Calculations on the reaction Hf* + HCOOH(g) → Hf(HCOO)* + H* (on O) at a top Hf atom (originally bonded to 5 O) on bare amorphous HfO2 (1.19 nm² cell) with r²SCAN+rVV10 (remark: not checked against measurements; one patch of a glass that a learned potential made) yield an energy change on ligand uptake of -2.89 eV. With r²SCAN+rVV10, we obtain for the WF6 adsorption complex on clean Co(0001) (coverage 1.19 per nm², intact) (remark: partly dissociated, with a bond stretched by over 18%) a shortest W-Co bond length between adsorbate and surface of 2.34 angstrom, a shortest F-Co bond length between adsorbate and surface of 2.09 angstrom and a maximum adsorption-induced W–F bond length change of 0.384 angstrom. With PBEsol on HSE06 geometries, we obtain for the model's 60 Ga atoms bonded to four N in the GaN in a stack of SiO2 on polar GaN surfaces (remark: atoms' shifts narrowly missed their lab check; one small model of the interface) a mean initial-state Ga 2p BE shift vs. the mean line inside the GaN of 0.01 eV, a min ΔEB(Ga 2p, initial state) relative to the GaN interior mean of -0.31 eV and a highest initial-state Ga 2p binding-energy shift ΔEB, measured from the mean peak position inside the GaN of 0.36 eV. With r²SCAN on HSE06 geometries, we obtain for a pair made of a substitutional N impurity and a substitutional Au impurity in elemental silicon (Si) (charge 0, spin 1, about C3v symmetry, nucleus: Au with 3 Si at 2.41 Å, part of the defect and with the most spin) (remark: transition-metal guests' couplings missed their lab check; the ground state is unsure; the orbital term is left out, and may be large) an A_iso(¹⁹⁷Au) of -58.6 MHz and a b(¹⁹⁷Au) (A∥ = A_iso + 2b) of -10.5 MHz. Calculations on the metal atom (of those within 4 Å) whose 1s level changes most at an O vacancy (charge +2) in amorphous indium gallium zinc oxide with an atomic ratio of In:Ga:Zn = 5:1:3 with r²SCAN ΔSCF (remark: not checked against measurements; a learned potential made the glass; most sites include a lasting rearrangement of the glass) yield an intersite spread in the chemical shift of the Zn 2p photoelectron binding energy (1σ, restricted to the 6 sites where that atom is Zn) of 0.46 eV. With r²SCAN-D4//ωB97X-D3(BJ), we obtain for dissociative electron attachment to gas-phase PFCl yielding Cl⁻ and PF (remark: not checked against measurements) a thermochemical onset at 0 K of 0.01 eV. Calculations on aqueous [MoO2F(OH)(H2O)2] (distorted octahedral, singlet) with B3LYP-D4/C-PCM with no outer waters yield a highest harmonic vibrational frequency of 3826 1/cm. With r²SCAN+rVV10, we obtain for the reaction [CHO2]* + Ru(EtCp)2 → EtCp* + [CHO2]Ru(EtCp) (Ru(EtCp)2 = bis(ethylcyclopentadienyl)ruthenium) at a full inhibitor layer of HCOOH (bound by HCOOH + OH* → CHO2* + H2O; 4.1 per nm²) on OH-terminated amorphous SiO2 (4.1 OH nm⁻²) (1.45 nm² cell) (remark: not checked against measurements; one patch of a glass that a learned potential made; the slab has a lower form) an E(adsorbed products) − E(separated reactants) of 1.39 eV and an overall energy change of reaction from isolated reactants to isolated products of 2.57 eV. With scalar-relativistic Hartree-Fock, we obtain for an isolated pair of neutral C and La atoms (lowest electronic state found, relative to the separate atoms) (remark: not checked against measurements) an interaction energy at a separation of 1.6 Å of 0.785 eV. Calculations on the gas-phase silylation Rh(acac)3 + SiH4 → Rh(SiH3)(acac)2 + Hacac (Hacac: acetylacetone (enol), acac: acetylacetonate) with transition-state theory with Eckart tunneling on r²SCAN-D4//ωB97X-D3(BJ) (remark: not checked against measurements; part of the path wasn't followed, so the barrier may be higher) yield a log₁₀ of the rate coefficient in cm³ molecule⁻¹ s⁻¹ at 100 °C in the high-pressure limit of -27.2, a log₁₀ of the rate coefficient in cm³ molecule⁻¹ s⁻¹ at 200 °C in the high-pressure limit of -24.1, a log₁₀ of the rate coefficient in cm³ molecule⁻¹ s⁻¹ at 300 °C in the high-pressure limit of -22.1 and a log₁₀ of the rate coefficient in cm³ molecule⁻¹ s⁻¹ at 400 °C in the high-pressure limit of -20.6. With CCSD(T)//ωB97X-D3(BJ), we obtain for the gas-phase oxidative addition Rh(MeCp) + H2 → RhH2(MeCp) (remark: the same calculation in ωB97M-V missed its lab check on transition metals' reaction enthalpies) a molar reaction enthalpy ΔrH at T = 298 K of -141.6 kJ mol⁻¹. With LAK on r²SCAN geometries, we obtain for an O atom (of a hydroxyl; neighbours In at 2.27 Å (which has 6 O), In at 2.31 Å (5 O), In at 2.41 Å (5 O); H at 0.979 Å; 0.98 Å from the defect) at interstitial H (charge -1; as a hydroxyl; nearest metals In at 2.6 Å, In at 2.7 Å, In at 2.7 Å, Zn at 2.9 Å and Zn at 3.1 Å) in indium zinc oxide (amorphous, 1 In per 1 Zn) (remark: such values missed their lab check; a learned potential made the glass; metals trap two of the electrons, and in HSE06 such forms are almost never as stable as charge +1; includes a lasting rearrangement of the glass) a ¹⁷O NMR quadrupolar coupling parameter C_Q of -5.79 MHz and a quadrupolar asymmetry parameter ηQ of 0.43. Calculations on interstitial molecular N2 in amorphous gallium zinc oxide (Ga:Zn = 2:1) (at a site beside a void where it rests at charge 0 as an N2 molecule, with N bonded to no metal, and N bonded to no metal, Fermi level at the conduction band minimum, against N2 gas) with HISS (remark: a learned potential made the glass; not checked against measurements; without dispersion; one site in one model) yield a defect formation energy, q = 0 of 0.27 eV. Calculations on an I atom (bonded to H, and to Ru of the surface) of intact adsorbed HI on clean Ru(0001) surface (coverage 0.99 per nm²) with PBEsol ΔSCF on r²SCAN+rVV10 geometries (remark: its lab check passed, but had no case like this; at best metastable, as a reacted form is lower) yield an I 3d5/2 core-level binding energy relative to EF (calibrated against one experimental peak) of 620.63 eV. With binary-encounter-Bethe (BEB) theory on Hartree-Fock orbitals with an ωB97M-V threshold, we obtain for gaseous Si(O)Me (name: methyloxosilicon) (remark: not checked against measurements) a total EI cross section (10 eV) of 0.101 Å², a total EI cross section (12 eV) of 0.295 Å², a total EI cross section (15 eV) of 0.948 Å², a total EI cross section (20 eV) of 2.50 Å², a total EI cross section (30 eV) of 4.84 Å² and a total EI cross section (50 eV) of 6.80 Å². With r²SCAN+rVV10 in VASP, we obtain for CF2 on bare h-La2O3(0001) (coverage 0.83 per nm², intact) (remark: not checked against measurements; at best metastable, as a reacted form is lower in r2SCAN+rVV10) an adsorption energy (negative if bound) of -2.01 eV.